* unsupported (100) nanosheet comprising 4 cationic layers of orthorhombic Pca21-Hf0.5Zr0.5O2, polar axis c, Hf and Zr in alternate planes, bare: r2SCAN+rVV10 (remark: not checked against measurements; it may have no barrier to the lower form; only metastable; the k-mesh can miss a band edge) electron affinity (from the bulk band edge, polarization's positive face) 3.29 eV, electron affinity (from the bulk band edge, polarization's negative face) 3.34 eV